At the DFT (r2SCAN) level, CoIrMgTi [F-43m, #216] shows a G of 77.7 GPa, a Young's modulus of 200 GPa, a Poisson's ratio (μ) of 0.29, a density of 9.60 g/cm³, a B of 159 GPa and an AU of 0.22.